Simulation summary

We ran r2SCAN+rVV10 on the reaction Ge-Se + HBr → Ge-Br + H-Se of one molecule with one Ge-Se bond in amorphous-phase GeSe2 (at the saddle point of the reaction at a single typical 2.65 Å bond, target Ge 3-fold coordinated by Se, leaving Se 3-fold by Ge at 97° and 105° to the bond) (remark: a learned potential made the glass; the attacked bond doesn't fully break) and found that its Bader charge on the attacked Ge atom is 0.74 e, its net atomic charge of the leaving Se from Bader analysis is -0.59 e, its net atomic charge of the molecule's Br from Bader analysis is -0.14 e and its partial charge (Bader) on the transferred H is 0.16 e.
When the reaction Ge-O + CH3OH → Ge-OCH3 + H-O of one molecule with one Ge-O bond in amorphous-phase GeO2 (precursor state, intact molecule beside a representative 1.74 Å bond in a 126° Ge–O–Ge bridge, target Ge bound to 4 O, departing O to 2 Ge) is calculated with r2SCAN+rVV10 (remark: a learned potential made the glass; other bonds change too), the Bader charge on the attacked Ge atom is 2.50 e, the net atomic charge of the leaving O from Bader analysis is -1.25 e, the net atomic charge of the molecule's O from Bader analysis is -1.18 e and the partial charge (Bader) on the transferred H is 0.64 e.
We ran r2SCAN+rVV10 on the reaction Ge-Ge + HCl → Ge-Cl + H-Ge of one molecule with one Ge-Ge bond in amorphous-phase GeSe (at one 2.6 Å bond picked for a low transition state, with the attacked Ge bonded to 3 Se and 1 Ge, and the leaving Ge to 2 Se and 1 Ge at angles of 92° and 93° to the bond, at the transition state) (remark: a learned potential made the glass; the highest of 2 saddles; the attacked bond doesn't fully break) and found that its Bader charge on the attacked Ge atom is 0.71 e, its net atomic charge of the leaving Ge from Bader analysis is 0.70 e, its net atomic charge of the molecule's Cl from Bader analysis is -0.58 e and its partial charge (Bader) on the transferred H is 0.04 e.
When the reaction Ge-S + HBr → Ge-Br + H-S of one molecule with one Ge-S bond in amorphous-phase GeS2 (molecule alongside, prior to cleavage of one 2.35 Å bond chosen for its low-lying saddle point, between the attacked Ge (bonded to 2 S) and the leaving S (bonded to 2 Ge, angle at S 83°)) is calculated with r2SCAN+rVV10 (remark: a learned potential made the glass), the Bader charge on the attacked Ge atom is 0.88 e, the net atomic charge of the leaving S from Bader analysis is -0.78 e, the net atomic charge of the molecule's Br from Bader analysis is -0.20 e and the partial charge (Bader) on the transferred H is 0.23 e.